First-principles data

Pt on Ga's site in beta-Ga2O3 (C2/m) (octahedral Ga site, charge +1, no free-carrier scattering, 1e20 defects/cm³) was studied in PBEsol (partly with r2SCAN force constants) + T-matrix and Boltzmann transport (remark: the same calculation in r2SCAN missed its lab check on dopants that give free carriers; the defect's scattering is probably a little low), where its mean inverse phonon lifetime at 1.5 THz from defect-induced force-constant changes alone equals 0.78 ns⁻¹, its mean inverse phonon lifetime at 2 THz from defect-induced force-constant changes alone equals 3.3 ns⁻¹, its mean inverse phonon lifetime at 3 THz from defect-induced force-constant changes alone equals 14 ns⁻¹, its mean inverse phonon lifetime at 4 THz from defect-induced force-constant changes alone equals 34 ns⁻¹ and its mean inverse phonon lifetime at 6 THz from defect-induced force-constant changes alone equals 55 ns⁻¹.
The point defect La_Mg in MgO (magnesia) (charge state +1, free-carrier scattering neglected, defect concentration 1 × 10²⁰ cm⁻³) was studied in HSE06 (partly with r2SCAN force constants) + T-matrix and Boltzmann transport (remark: the same calculation in r2SCAN missed its lab check on dopants that give free carriers; the defect's scattering is probably a little low), where its mean inverse phonon lifetime at 2 THz from defect-induced force-constant changes alone equals 0.34 ns⁻¹, its mean inverse phonon lifetime at 3 THz from defect-induced force-constant changes alone equals 2.4 ns⁻¹, its mean inverse phonon lifetime at 4 THz from defect-induced force-constant changes alone equals 10 ns⁻¹, its mean inverse phonon lifetime at 6 THz from defect-induced force-constant changes alone equals 140 ns⁻¹, its mean inverse phonon lifetime at 8 THz from defect-induced force-constant changes alone equals 180 ns⁻¹ and its mean inverse phonon lifetime at 12 THz from defect-induced force-constant changes alone equals 240 ns⁻¹.
The point defect F_P in GaP (gallium(III) phosphide) (q = +2, F relaxed off-site, no electron–phonon scattering, defect density 1e20 cm⁻³) was studied in r2SCAN + T-matrix and Boltzmann transport (remark: this method missed its lab check on dopants that give free carriers; the defect's scattering is probably a little low), where its mean inverse phonon lifetime at 0.5 THz from defect-induced force-constant changes alone equals 0.071 ns⁻¹, its mean inverse phonon lifetime at 1 THz from defect-induced force-constant changes alone equals 1.5 ns⁻¹, its mean inverse phonon lifetime at 1.5 THz from defect-induced force-constant changes alone equals 13 ns⁻¹, its mean inverse phonon lifetime at 2 THz from defect-induced force-constant changes alone equals 81 ns⁻¹ and its mean inverse phonon lifetime at 3 THz from defect-induced force-constant changes alone equals 73 ns⁻¹.
Interstitial Al in diamond cubic Si (Fd-3m) (charge +1, no free-carrier scattering, 1e20 defects/cm³) was studied in HSE06 (partly with r2SCAN force constants) + T-matrix and Boltzmann transport (remark: the same calculation in r2SCAN missed its lab check on dopants that give free carriers; from a small supercell, whose images affect the defect strongly), where its mean inverse phonon lifetime at 1 THz from defect-induced force-constant changes alone equals 0.015 ns⁻¹, its mean inverse phonon lifetime at 1.5 THz from defect-induced force-constant changes alone equals 0.082 ns⁻¹, its mean inverse phonon lifetime at 2 THz from defect-induced force-constant changes alone equals 0.31 ns⁻¹, its mean inverse phonon lifetime at 3 THz from defect-induced force-constant changes alone equals 4.1 ns⁻¹, its mean inverse phonon lifetime at 4 THz from defect-induced force-constant changes alone equals 37 ns⁻¹ and its mean inverse phonon lifetime at 6 THz from defect-induced force-constant changes alone equals 47 ns⁻¹.
Within PBEsol (partly with r2SCAN force constants) + T-matrix and Boltzmann transport, the point defect Li_i in ZnO (zinc(II) oxide) (charge state +1, free-carrier scattering neglected, defect concentration 1 × 10²⁰ cm⁻³) (remark: the same calculation in r2SCAN missed its lab check on dopants that give free carriers; the defect's scattering is probably a little low) is found to have a mean inverse phonon lifetime at 1.5 THz from defect-induced force-constant changes alone of 1.3 ns⁻¹, a mean inverse phonon lifetime at 2 THz from defect-induced force-constant changes alone of 5.6 ns⁻¹, a mean inverse phonon lifetime at 3 THz from defect-induced force-constant changes alone of 49 ns⁻¹ and a mean inverse phonon lifetime at 4 THz from defect-induced force-constant changes alone of 60 ns⁻¹.
The point defect Li_C in 4H-silicon carbide (P63mc) (polytype 4H, site C(k), defect charge +3, Li off-site after relaxation, similar to interstitial + adjacent vacancy, free-carrier scattering excluded, 1E20 defects/cm3) was studied in PBEsol (partly with r2SCAN force constants) + T-matrix and Boltzmann transport (remark: the same calculation in r2SCAN missed its lab check on dopants that give free carriers; the defect's scattering is probably a little low; from a small supercell, whose images affect the defect strongly), where its mean inverse phonon lifetime at 2 THz from defect-induced force-constant changes alone equals 0.84 ns⁻¹, its mean inverse phonon lifetime at 3 THz from defect-induced force-constant changes alone equals 110 ns⁻¹, its mean inverse phonon lifetime at 4 THz from defect-induced force-constant changes alone equals 37 ns⁻¹, its mean inverse phonon lifetime at 6 THz from defect-induced force-constant changes alone equals 140 ns⁻¹, its mean inverse phonon lifetime at 8 THz from defect-induced force-constant changes alone equals 120 ns⁻¹ and its mean inverse phonon lifetime at 12 THz from defect-induced force-constant changes alone equals 150 ns⁻¹.
Within r2SCAN + T-matrix and Boltzmann transport, the point defect Li_Sn in tetragonal rutile stannic oxide (charge state -3, free-carrier scattering neglected, defect concentration 1 × 10²⁰ cm⁻³) (remark: this method missed its lab check on dopants that give free carriers; the defect's scattering is probably a little low) is found to have a mean inverse phonon lifetime at 1.5 THz from defect-induced force-constant changes alone of 4.5 ns⁻¹, a mean inverse phonon lifetime at 2 THz from defect-induced force-constant changes alone of 130 ns⁻¹, a mean inverse phonon lifetime at 3 THz from defect-induced force-constant changes alone of 92 ns⁻¹, a mean inverse phonon lifetime at 4 THz from defect-induced force-constant changes alone of 100 ns⁻¹, a mean inverse phonon lifetime at 6 THz from defect-induced force-constant changes alone of 150 ns⁻¹ and a mean inverse phonon lifetime at 8 THz from defect-induced force-constant changes alone of 110 ns⁻¹.
Within r2SCAN + T-matrix and Boltzmann transport, the point defect Mn_Al in α-aluminium oxide (R-3c) (1 × 10^20 defects per cm^3, each with charge +1 and 3 unpaired electrons, no phonon scattering by free carriers) (remark: this method missed its lab check on dopants that give free carriers; the defect's scattering is probably a little low; leaves out scattering by the defect's spin or reorientation) is found to have a mean inverse phonon lifetime at 2 THz from defect-induced force-constant changes alone of 0.059 ns⁻¹, a mean inverse phonon lifetime at 3 THz from defect-induced force-constant changes alone of 0.35 ns⁻¹, a mean inverse phonon lifetime at 4 THz from defect-induced force-constant changes alone of 1.2 ns⁻¹, a mean inverse phonon lifetime at 6 THz from defect-induced force-constant changes alone of 6.8 ns⁻¹, a mean inverse phonon lifetime at 8 THz from defect-induced force-constant changes alone of 21 ns⁻¹ and a mean inverse phonon lifetime at 12 THz from defect-induced force-constant changes alone of 60 ns⁻¹.
P on As's site in cubic BAs (F-43m) (neutral, 1e20 defects/cm³) was studied in HSE06 (partly with r2SCAN force constants) + T-matrix and Boltzmann transport (remark: the same calculation in r2SCAN missed its lab check), where its mean inverse phonon lifetime at 1.5 THz from defect-induced force-constant changes alone equals 0.0018 ns⁻¹, its mean inverse phonon lifetime at 2 THz from defect-induced force-constant changes alone equals 0.0065 ns⁻¹, its mean inverse phonon lifetime at 3 THz from defect-induced force-constant changes alone equals 0.055 ns⁻¹, its mean inverse phonon lifetime at 4 THz from defect-induced force-constant changes alone equals 0.41 ns⁻¹, its mean inverse phonon lifetime at 6 THz from defect-induced force-constant changes alone equals 3.2 ns⁻¹ and its mean inverse phonon lifetime at 8 THz from defect-induced force-constant changes alone equals 1.3 ns⁻¹.
The point defect Ge_Ga in rhombohedral ZnInGaO4 (indium gallium zinc oxide) (R3m) (ordered approximant, net defect charge +1 e, 1×10²⁶ defects/m³, e-ph scattering omitted) was studied in HSE06 (partly with r2SCAN force constants) + T-matrix and Boltzmann transport (remark: the same calculation in r2SCAN missed its lab check on dopants that give free carriers; the defect's scattering is probably a little low; the real, disordered material conducts heat much less well), where its mean inverse phonon lifetime at 0.5 THz from defect-induced force-constant changes alone equals 0.0022 ns⁻¹, its mean inverse phonon lifetime at 1 THz from defect-induced force-constant changes alone equals 0.030 ns⁻¹, its mean inverse phonon lifetime at 1.5 THz from defect-induced force-constant changes alone equals 0.13 ns⁻¹, its mean inverse phonon lifetime at 2 THz from defect-induced force-constant changes alone equals 0.45 ns⁻¹, its mean inverse phonon lifetime at 3 THz from defect-induced force-constant changes alone equals 14 ns⁻¹ and its mean inverse phonon lifetime at 4 THz from defect-induced force-constant changes alone equals 6.6 ns⁻¹.
The point defect In_C in cubic C (carbon) (Fd-3m) (charge state -1, free-carrier scattering neglected, defect concentration 1 × 10²⁰ cm⁻³) was studied in HSE06 (partly with r2SCAN force constants) + T-matrix and Boltzmann transport (remark: the same calculation in r2SCAN missed its lab check on dopants that give free carriers; from a small supercell, whose images affect the defect strongly), where its mean inverse phonon lifetime at 4 THz from defect-induced force-constant changes alone equals 0.24 ns⁻¹, its mean inverse phonon lifetime at 6 THz from defect-induced force-constant changes alone equals 1.3 ns⁻¹, its mean inverse phonon lifetime at 8 THz from defect-induced force-constant changes alone equals 4.6 ns⁻¹, its mean inverse phonon lifetime at 12 THz from defect-induced force-constant changes alone equals 48 ns⁻¹, its mean inverse phonon lifetime at 16 THz from defect-induced force-constant changes alone equals 200 ns⁻¹ and its mean inverse phonon lifetime at 24 THz from defect-induced force-constant changes alone equals 110 ns⁻¹.
The point defect Zr_Ga in GaN (gallium(III) nitride) (charge state +1, free-carrier scattering neglected, defect concentration 1 × 10²⁰ cm⁻³) was studied in r2SCAN + T-matrix and Boltzmann transport (remark: this method missed its lab check on dopants that give free carriers; the defect's scattering is probably a little low), where its mean inverse phonon lifetime at 1 THz from defect-induced force-constant changes alone equals 0.089 ns⁻¹, its mean inverse phonon lifetime at 1.5 THz from defect-induced force-constant changes alone equals 0.46 ns⁻¹, its mean inverse phonon lifetime at 2 THz from defect-induced force-constant changes alone equals 1.5 ns⁻¹, its mean inverse phonon lifetime at 3 THz from defect-induced force-constant changes alone equals 9.6 ns⁻¹, its mean inverse phonon lifetime at 4 THz from defect-induced force-constant changes alone equals 40 ns⁻¹ and its mean inverse phonon lifetime at 6 THz from defect-induced force-constant changes alone equals 14 ns⁻¹.
The point defect As_N in AlN (aluminum nitride) (defect charge +1, spin moment 1 μB, 1×10²⁰ defects per cm³, phonon-electron scattering not included) was studied in PBEsol (partly with r2SCAN force constants) + T-matrix and Boltzmann transport (remark: the same calculation in r2SCAN missed its lab check on dopants that give free carriers; the defect's scattering is probably a little low; leaves out scattering by the defect's spin or reorientation; from a small supercell, whose images affect the defect strongly; sensitive to a small gap between the defect's levels), where its mean inverse phonon lifetime at 2 THz from defect-induced force-constant changes alone equals 16 ns⁻¹, its mean inverse phonon lifetime at 3 THz from defect-induced force-constant changes alone equals 160 ns⁻¹, its mean inverse phonon lifetime at 4 THz from defect-induced force-constant changes alone equals 360 ns⁻¹, its mean inverse phonon lifetime at 6 THz from defect-induced force-constant changes alone equals 220 ns⁻¹, its mean inverse phonon lifetime at 8 THz from defect-induced force-constant changes alone equals 170 ns⁻¹ and its mean inverse phonon lifetime at 12 THz from defect-induced force-constant changes alone equals 150 ns⁻¹.
Within PBEsol (partly with r2SCAN force constants) + T-matrix and Boltzmann transport, the point defect Ba_Ga in GaAs (gallium(III) arsenide) (q = -1, Ba relaxed off-site, no electron–phonon scattering, defect density 1e20 cm⁻³) (remark: the same calculation in r2SCAN missed its lab check on dopants that give free carriers; the defect's scattering is probably a little low; from a small supercell, whose images affect the defect strongly; rough, as an atom is too loosely held to be harmonic) is found to have a mean inverse phonon lifetime at 0.5 THz from defect-induced force-constant changes alone of 120 ns⁻¹, a mean inverse phonon lifetime at 1 THz from defect-induced force-constant changes alone of 17 ns⁻¹, a mean inverse phonon lifetime at 1.5 THz from defect-induced force-constant changes alone of 110 ns⁻¹, a mean inverse phonon lifetime at 2 THz from defect-induced force-constant changes alone of 93 ns⁻¹, a mean inverse phonon lifetime at 3 THz from defect-induced force-constant changes alone of 71 ns⁻¹ and a mean inverse phonon lifetime at 4 THz from defect-induced force-constant changes alone of 56 ns⁻¹.
Within PBEsol (partly with r2SCAN force constants) + T-matrix and Boltzmann transport, the point defect O_N in InN (indium(III) nitride) (charge state +1, free-carrier scattering neglected, defect concentration 1 × 10²⁰ cm⁻³) (remark: the same calculation in r2SCAN missed its lab check on dopants that give free carriers; the defect's scattering is probably a little low; the host's gap nearly or wholly closes in this functional) is found to have a mean inverse phonon lifetime at 0.5 THz from defect-induced force-constant changes alone of 0.0015 ns⁻¹, a mean inverse phonon lifetime at 1 THz from defect-induced force-constant changes alone of 0.033 ns⁻¹, a mean inverse phonon lifetime at 1.5 THz from defect-induced force-constant changes alone of 0.22 ns⁻¹, a mean inverse phonon lifetime at 2 THz from defect-induced force-constant changes alone of 1.0 ns⁻¹, a mean inverse phonon lifetime at 3 THz from defect-induced force-constant changes alone of 8.1 ns⁻¹ and a mean inverse phonon lifetime at 4 THz from defect-induced force-constant changes alone of 6.1 ns⁻¹.
The point defect Ta_B in cubic boron nitride (charge state +2, free-carrier scattering neglected, defect concentration 1 × 10²⁰ cm⁻³) was studied in r2SCAN + T-matrix and Boltzmann transport (remark: this method missed its lab check on dopants that give free carriers; the defect's scattering is probably a little low), where its mean inverse phonon lifetime at 3 THz from defect-induced force-constant changes alone equals 1.1 ns⁻¹, its mean inverse phonon lifetime at 4 THz from defect-induced force-constant changes alone equals 4.0 ns⁻¹, its mean inverse phonon lifetime at 6 THz from defect-induced force-constant changes alone equals 31 ns⁻¹, its mean inverse phonon lifetime at 8 THz from defect-induced force-constant changes alone equals 200 ns⁻¹, its mean inverse phonon lifetime at 12 THz from defect-induced force-constant changes alone equals 240 ns⁻¹ and its mean inverse phonon lifetime at 16 THz from defect-induced force-constant changes alone equals 150 ns⁻¹.